Calculations on Tl3Pb2PuTe6 [No. 12] with HSE06 yield a theoretical band gap of 0.00 eV.
With r2SCAN, we obtain for CuPSe3 [P42/mnm] a bulk over shear modulus of 2.09, a longitudinal sound speed of 3.04 km/s, a transverse sound speed of 1.64 km/s, a mean sound speed of 1.83 km/s, a Debye temperature of 188 K and a minimum lattice thermal conductivity of 0.42 W/(m K).